Formula	Space group	Theory	Volume per atom [Å^3/atom]
Zr4AlN2	P63/mmc	r2SCAN meta-GGA	16.4
CdAl4Sb4S	R3m	r2SCAN+rVV10	28.3
CdBe4Te5	I-4m2	HSE06+D3	23.4
ThCu4Al8	I4/mmm	r2SCAN meta-GGA	15.4